DFT results

- chalcopyrite CdSiSb2: PET-OMat-S (machine-learned potential) elastic constant C44 25.91 GPa, Poisson's ratio (Voigt–Reuss–Hill average) 0.302, v_L (polycrystal) 3.654 km s⁻¹, speed of sound (shear waves, polycrystal) 1.947 km s⁻¹, Θ_D (elastic) 205.5 K
- La2PdSi3 (Pmm2), biaxial ε_∥ = +3%, (001) plane: DFT (r2SCAN) (remark: without LO-TO splitting) top zone-centre optical mode 394 cm-1
- HfMo3N4 (Pm-3m): PET-OMat-S (machine-learned potential) cell volume per atom 10.5 Å^3/atom
- HfScAu8Zn2 (P-1): HSE03 cell volume per atom 17.6 Å^3/atom
- ZrCoAs (F-43m), biaxial ε_∥ = -1.2%, (001) plane: PET-OMat-S (machine-learned potential) cell volume per atom 16.3 Å^3/atom
- LuAuOS (Cmme): DFT (PBEsol) heat of formation -1.91 eV per atom
- BaPb2SnTe4 (P2/m): DFT (PBEsol) (remark: doubtful) hole conductivity effective mass (directional harmonic mean) 0.171 mₑ
- Hg3SbS4 (P-43m): LAK N(E) within ~0.2 eV of E_F 0.629 states/eV per atom
- NiAuIn (Imma), under uniaxial strain of +1% in the [010] direction: DFT (r2SCAN) N(E) within ~0.2 eV of E_F 0.431 states/eV per atom, total energy per atom referenced to zero strain 0.398 meV/atom, uniaxial normal stress (compression negative) 0.765 GPa
- OsSi4P4 (P1), +1.5% uniaxial strain along [010]: r²SCAN+rVV10+SOC calculated smallest direct gap 2.031 eV
- SrZrSeO6 (P312): DFT (PBEsol) frequency of the lowest Γ-point optical mode (negative values denote imaginary frequencies) 62.45 cm-1, relative permittivity ε_r (electronic contribution, averaged over directions) 3.903, isotropically averaged refractive index n(λ → ∞) 1.976, extraordinary minus ordinary refractive index -0.303
- Ti2WRh (P4/mmm): rSCAN N(E) within ~0.2 eV of E_F 0.607 states/eV per atom, mean Fermi velocity ⟨v_F⟩ 3.960 10⁵ m/s